First-principles data

When PPbF7 [P-1] is calculated with LDA, the calculated direct band gap is 5.553 eV.
We ran vdW-DF2 on intermetallic TaNi7 [C2/m] (no spin) and found that its calculated energy gap is 0.00 eV.